Simulation summary

Task: estimate the HSE06@PBE result for a free-standing 2D crystal of As1 Br1 Zr1 (double layer, interlayer rotation 180°, As–As eclipsed across the interface) (remark: doubtful).
Answer: electron affinity χ 3.23 eV

Task: estimate the r²SCAN+D3(BJ) result for a free-standing 2D crystal of Bi1 Sb1 Se3 (two monolayers stacked with a 180° twist, selenium above deeper-lying selenium) (remark: doubtful).
Answer: electron affinity χ 4.87 eV